Calculated properties

When ZnSiAsP [I212121] is calculated with mBEEF, the ΔE_mix vs. I-42d ZnSiP2 and I-42d ZnSiAs2 is 8.397 meV atom⁻¹.
When germanium incorporated on the gallium sublattice in Y2Cu4GaAl3 [P-4m2] (on 1 of 4 sublattice sites) is calculated with r²SCAN+rVV10, the ΔE_sub is -0.07 eV.
When Mg2Pd [I4/mcm] is calculated with DFT-PBEsol, the atomic volume is 18.7 A^3/atom.
When tin incorporated on the magnesium sublattice (13-fold site) in Mg2Ga [P-62m] (on 1 of 18 sublattice sites) is calculated with hybrid DFT (HSE06), the ΔE_sub is 0.50 eV.
We ran BEEF-vdW on a (010) film of MoRuNi (about 8 Å thick (on the ordered crystal's own axes), with Ir for the outermost Ni) and found that its work function Φ is 5.24 eV.
We ran r²SCAN+D3(BJ) on Hf2NbTe6 [C2/m] and found that its bulk modulus K is 28 GPa.
We ran DFT (r2SCAN) on titanium phosphide [I41md] and found that its total magnetic moment per atom is 0.37 μ_B/atom.
When a neutral Zn-on-Hg antisite in HgZnS2 [R3m] (28-atom cell) is calculated with hybrid DFT (HSE06), the theoretical widest band gap in the vicinity of the Fermi level is 1.581 eV and the theoretical energy gap between occupied and unoccupied states is 1.581 eV.
When a (100)-oriented surface of ZrTiAs [I4/mmm] (3.7 Å thin film) is calculated with DFT (r2SCAN), the surface energy per unit area is 1.99 J/m^2.
When a neutral sulfur vacancy (site 1 of 2) in Hf4S2Se5Te [P3m1] (48-atom supercell) is calculated with rVV10, the DOS near EF (about ±0.4 eV) is 0.279 states/eV per atom.
We ran PET-OMAD-S (machine-learned potential) on copper incorporated on the silicon sublattice in barium disilicide [P6/mmm] (on 1 of 24 sublattice sites) and found that its ΔE_sub is -0.70 eV.
When a (001)-oriented surface of ordered InP0.2As0.8 [I4/mmm] (14.0 Å thin film) is calculated with DFT (r2SCAN), the theoretical electronic band gap is 0.00 eV.
We ran hybrid DFT (HSE06) on CoBiS2 [C2/m] and found that its DOS near EF (about ±0.4 eV) is 0.128 states/eV per atom.
We ran SG4 on Ca2Ir3O8 [R-3m] and found that its DOS near EF (about ±0.4 eV) is 0.550 states/eV per atom.
We ran DFT (LDA) on a (101)-oriented surface of Ir4Al [I4/m] (9.7 Å thin film) (remark: doubtful: it includes the strain energy of another functional's geometry) and found that its surface energy per unit area is 3.26 J/m^2.
We ran DFT (r2SCAN) on a (100)-oriented surface of CsLi2Sb [Pmmn] (14.3 Å thin film) and found that its surface energy per unit area is 0.46 J/m^2.
We ran r²SCAN+rVV10 on LaPtI [P-3m1] and found that its directional harmonic mean hole mass ⟨1/mh*⟩⁻¹ is 0.752 m₀.
We ran HISS on Sr2RuCuO6 [I4/m] and found that its DOS near EF (about ±0.2 eV) is 0.111 states/eV per atom, its spin polarization around the Fermi energy is 63.20 % and its largest atomic spin magnetic moment is 1.800 Bohr magnetons.
We ran MVS on ordered Co2Si0.5Ge0.5 [Pmn21] and found that its theoretical electronic band gap is 0.00 eV.
We ran DFT (LDA) on antimony incorporated on the tellurium sublattice (site 2 of 4) in a sheet of TaMoTe4 (on 1 of 24 sublattice sites) and found that its DOS near EF (about ±0.4 eV) is 0.444 states/eV per atom.
When a (001) surface slab of Nb2W (thickness ≈ 10 Å, Mo substituted for the outermost Nb) is calculated with vdW-DF, the theoretical electronic band gap is 0.00 eV.
When a neutral gallium vacancy (5-fold site) in Ba2Zn4Ga3Si [P-4m2] (supercell size: 30 atoms, reference: pure elements) is calculated with DFT (r2SCAN), the E_f is 1.45 eV.
We ran rVV10 on lanthanum incorporated on the hafnium sublattice in hafnium trisulfide [P21/m] (on 1 of 8 sublattice sites) and found that its total magnetic moment per cell is 1 Bohr magnetons and its largest atomic spin magnetic moment is 0.072 Bohr magnetons.
We ran vdW-DF3-opt1 on a (100)-oriented surface of AlB2P2As [C2] (10.3 Å thin film) and found that its CBM depth below vacuum is 4.44 eV.